DFT results

At the r²SCAN+rVV10 level, CsEuMgSe3 (Cmcm) shows a states at the Fermi level of 0.41 per eV per atom.

According to r2SCAN, Ni3Zn2Al8 (Cmmm) has a states at the Fermi level of 0.29 per eV per atom.

According to r2SCAN, Y6MgCo2 (Immm) has a states at the Fermi level of 1.04 per eV per atom.

At the r2SCAN level, TiMo2Ga2 (P4/mbm) shows a states at the Fermi level of 0.37 per eV per atom.

According to r2SCAN, Nb3CrFe8 (R3m) has a states at the Fermi level of 0.64 per eV per atom.

According to r2SCAN, Ca3Cu3Zn (Cmcm) has a states at the Fermi level of 0.51 per eV per atom.

According to r2SCAN, La3Rh8Sn (R3m) has a states at the Fermi level of 0.71 per eV per atom.

According to r2SCAN, Sc6Pd5In (Immm) has a states at the Fermi level of 0.64 per eV per atom.